{"compound": "gas-phase reaction Sr(guan)2 → Sr(guan) + guan", "system": "guan: N,N'-diisopropyl-2-dimethylamidoguanidinato", "method": "PBE0-D3(BJ)", "r_min(Sr–N), leaving ligand, reactant [Å]": 2.475, "longest Sr-N bond length to the leaving ligand in the reactant [Å]": 2.501, "total Wiberg-Mayer bond order to the leaving ligand": 0.35, "QTAIM charge of the leaving ligand in the reactant [e]": -0.81, "vertical electronic dissociation energy (unrelaxed fragments) [kJ/mol]": 446}